Calculated properties

compound	symmetry	theory	result
Eu-Ga compound EuGa₄	I4/mmm, #139	r²SCAN	Eu magnetic moment 6.86 Bohr magnetons
CaMn(PO₄)₂	P3̄, #147	r2SCAN+U	Mn magnetic moment 2.60 Bohr magnetons
Pt2VS6	P-1	r2SCAN+rVV10	V magnetic moment 1.03 Bohr magnetons
MnTi3Sn2(PO4)6	R3	r2SCAN+U	Mn magnetic moment 4.18 Bohr magnetons
AgMn₂Cl₆ (silver manganese chloride)	P3̄1m, #162	r2SCAN+U	Ag magnetic moment -0.20 Bohr magnetons; Mn magnetic moment 4.35 Bohr magnetons
RbEuZnS₃ (rubidium europium zinc sulfide)	Cmcm, #63	r2SCAN+rVV10	Eu magnetic moment 6.31 Bohr magnetons
Fe-Co-Ga compound Fe₃Co₄Ga	P4/mmm, #123	r²SCAN	Co magnetic moment 1.70 Bohr magnetons; Ga magnetic moment -0.07 Bohr magnetons
Ti-Fe-Ru-Ir compound TiFeRuIr	F4̄3m, #216	r²SCAN	Ti magnetic moment 0.06 Bohr magnetons; Fe magnetic moment 3.48 Bohr magnetons; Ru magnetic moment 0.78 Bohr magnetons; Ir magnetic moment 0.50 Bohr magnetons